Calculated properties

Boltzmann equation in PET-MAD, on a structure that the potential relaxed and DFT didn't predicts that RbAuF$_{6}$ (R$\bar{3}$) (temperature: 300) has a mean lattice thermal conductivity κ$_{L}$ at 300 K (BTE, machine learning potential) of 0.84 W m⁻¹ K⁻¹, a MLIP-BTE lattice thermal conductivity κ$_{L}$ in the best-conducting direction at 300 K of 0.97 W m⁻¹ K⁻¹, a Boltzmann-transport lattice thermal conductivity κ$_{l}$ along the poorest-conducting direction at 300 K from a machine-learned force field of 0.78 W m⁻¹ K⁻¹, a ratio of largest to smallest principal lattice thermal conductivity at 300 K from the phonon Boltzmann equation with a machine-learnt potential of 1.25, a mean phonon thermal conductivity κ$_{ph}$ at 300 K for isotopically pure material (Boltzmann transport, machine-learned force field) of 0.84 W m⁻¹ K⁻¹ and a coherence (tunnelling) conductivity normalised to total κ$_{L}$ at 300 K (BTE, MLIP force constants) of 14 %.

PBE, for the best-conducting or the mean polarisation gives BaYSi$_{4}$ (P6/mmm) (wavelength: 633, thickness: 10) a first plasmon energy E$_{p}$ (best-conducting or mean polarisation) of 12.45 eV.

r2SCAN+D4 predicts that BiCl$_{3}$ (Pnma) has a conduction-band density of states effective mass of 2.07 mₑ, a minimum CB to CB+1 separation ΔE$_{min}$ around the CBM of 0.00 eV, an electron effective mass in the lightest direction of 0.56 mₑ, a heaviest principal electron mass of 1.44 mₑ, an energy separation to the next conduction band at the CBM of 0.13 eV and a m*$_{DOS}$,h of 5.31 mₑ.

r2SCAN+rVV10 gives TlVO$_{3}$ (R$\bar{3}$) a mean in-plane effective mass of holes m$_{h}$* of 0.74 mₑ.

a calculation of effective masses (r2SCAN on HSE06's structure, without spin-orbit coupling) predicts that BeSnO$_{3}$ (R$\bar{3}$c) has a minimum eigenvalue of the hole effective-mass tensor of 2.72 mₑ, an effective hole mass m$_{h}$* along the direction of largest mass of 7.11 mₑ, a splitting between the top two valence bands at the VBM of 0.18 eV, a minimum CB to CB+1 separation ΔE$_{min}$ around the CBM of 4.77 eV and a smallest separation ΔE$_{min}$ to the next band for near-edge hole states of 0.00 eV.

As measured, SnTa2O6 (C2/c) has a refractive index of 2.388 (at 589 nm, least principal value). r2SCAN+rVV10 with independent particles and HSE06's gap, at long wavelengths predicts that SnTa$_{2}$O$_{6}$ (C2/c) has a static birefringence Δn (IPA) of 0.151 and a long-wavelength refractive index (IPA) of 2.32.

DD-RSH-CAM with spin-orbit coupling gives Na$_{3}$Ga$_{3}$S$_{4}$ (C2/m) a theoretical energy by which the lowest direct gap exceeds the band gap with the DD-RSH-CAM functional of 0.04 eV.

r²SCAN gives Ba$_{2}$PtBi (Fm$\bar{3}$m) a highest magnetic moment on any atom of 0.18 μB, a spontaneous magnetization of 0.04 T, a Fermi-level spin polarization magnitude of 51 % and an E(lowest non-FM order) − E(FM) of 7 meV per magnetic atom.

DD-r2SCANH with spin-orbit coupling predicts that Ra$_{2}$AcTaO$_{6}$ (R$\bar{3}$) has a theoretical energy gap of 5.98 eV.

r2SCAN+rVV10 predicts that Th$_{2}$Pd$_{2}$S (I4/mmm) has a density ρ of 10.73 g/cm3, a formation energy with respect to competing phases of 2 meV atom⁻¹, a cohesive energy per atom of 6.30 eV atom⁻¹ and a N(E$_{F}$) of 0.36 per eV per atom.

r²SCAN predicts that GaTeI (P3m1) has an electronic dielectric permittivity ε$_{el}$ (r2SCAN meta-GGA) of 6.37.

r2SCAN+rVV10 predicts that Na$_{2}$Be$_{3}$Al$_{2}$F$_{14}$ (P1) has a formation energy of -3.58 eV atom⁻¹.

HSE06 predicts that BaSb$_{2}$O$_{6}$ (P$\bar{3}$1m) has a theoretical minimum vertical gap between the valence and conduction bands of 5.01 eV, a theoretical band gap in the presence of spin-orbit coupling of 4.93 eV, a density ρ of 5.58 g/cm3 and a formation energy with respect to competing phases of -181 meV atom⁻¹.

r²SCAN gives SrPd (Fm$\bar{3}$m) an atomic volume of 29.2 Å^3/atom.

PBEsol predicts that Sb$_{2}$SiO$_{5}$ (C2/c) has a density ρ of 4.30 g/cm3.

BEEF-vdW gives KSrMoN$_{3}$ (Cc) a magnetic moment per atom of 0.00 μ_B/atom.

r²SCAN gives Na$_{3}$Li$_{4}$Cu$_{18}$ (P4/mmm) a formation energy of 0.02 eV atom⁻¹.

HSE06 with spin-orbit coupling predicts that Ga(NH$_{2}$)Te (Cmc2$_{1}$) has a HSE06 single-axis weight of the spin polarisation at the bottom of the conduction band of 87 %, a CB-edge spin splitting Δ$_{c}$ from HSE06 of 4 meV, an energy gap E$_{g}$ from the HSE06 hybrid functional with spin–orbit interaction of 2.94 eV, a proportion of spin along one axis at the top of the valence band (HSE06 functional) of 100 %, a VB-edge spin splitting Δ$_{v}$ from HSE06 of 97 meV and a CBM Rashba splitting coefficient calculated with HSE06 of 0.28 eV Å.

PBEsol predicts that Cs$_{2}$PdCl$_{4}$F (I4/mmm) has a formation energy of -1.51 eV atom⁻¹.

r²SCAN predicts that Sb$_{2}$O$_{2}$ICl (C2/m) has a theoretical Kane energy at the minimum direct band gap of 0.00 eV.

HSE06 predicts that Hg$_{4}$[B$_{3}$O$_{5}$(OH)]$_{2}$·H$_{2}$O (P1) has a theoretical minimum vertical gap between the valence and conduction bands of 4.82 eV.

r2SCAN, Reuss's bound at 300 K gives Fe₄ZnB₄ (iron zinc boride) (Immm, no. 71) a bulk modulus (Reuss bound) at 300 K calculated with r²SCAN of 204.6 GPa.

r2SCAN+rVV10 gives YTe2 (P4/nmm) a magnetic moment per atom of 0.00 μ_B/atom.

r2SCAN+rVV10 predicts that La$_{2}$RuI (P6$_{3}$/mmc) has a formation energy of -0.87 eV atom⁻¹.